DFT results

[r2SCAN] La2Pd4GeAs3 (space group P-4m2): calculated band gap = 0.0 eV
[HSE06] PoO2 (space group Fm-3m): calculated band gap = 2.6 eV
[HSE06] Ca2Mn2P2N (space group C2/m): calculated band gap = 0.0 eV
[HSE06] CuPtS4 (space group C2/c): calculated band gap = 0.8 eV
[r2SCAN] NbWB (space group Cmcm): calculated band gap = 0.0 eV
[HSE06] FeCr4F12 (space group Immm): calculated band gap = 0.0 eV
[r2SCAN+rVV10] C14H4Br10 (space group P-1): calculated band gap = 2.6 eV
[HSE06] LiAg2Bi3S6 (space group C2/m): calculated band gap = 1.2 eV
[r2SCAN] KPO2F2 (space group Pnma): calculated band gap = 6.2 eV
[HSE06] BiScIn2O6 (space group R3): calculated band gap = 3.8 eV
[HSE06] PaS2I (space group Pmmn): calculated band gap = 1.6 eV
[HSE06] AuInO2 (space group R-3m): calculated band gap = 1.0 eV
[HSE06] KCrHfS4 (space group P2/m): calculated band gap = 2.2 eV
[r2SCAN+rVV10] Sc3In3UTe8 (space group R-3m): calculated band gap = 0.0 eV
[HSE06] Rb2Yb2SbP (space group P4mm): calculated band gap = 1.6 eV
[r2SCAN] Ta4Nb2C3P3 (space group C2/c): calculated band gap = 0.0 eV
[HSE06] Rb2KZrOF5 (space group I4mm): calculated band gap = 6.3 eV
[HSE06] Rb2BiPuTe4 (space group P2/m): calculated band gap = 1.7 eV
[HSE06] chenite Pb4Cu(SO4)2(OH)6: calculated band gap = 4.3 eV
[HSE06] CmBO3 (space group Pnma): calculated band gap = 5.7 eV
[HSE06] CuFeCr2O7 (space group P1): calculated band gap = 1.8 eV
[r2SCAN+rVV10] GdIrBr6 (space group C2): calculated band gap = 2.0 eV
[HSE06] Fr2PdP (space group Amm2): calculated band gap = 0.0 eV
[GW (G₀W₀@r2SCAN)] 21H-SiC: calculated band gap = 2.9 eV; vs experimental value: SiC (hexagonal, c = 1.5117 nm, P63mc): band gap = 2.86 eV (300 K)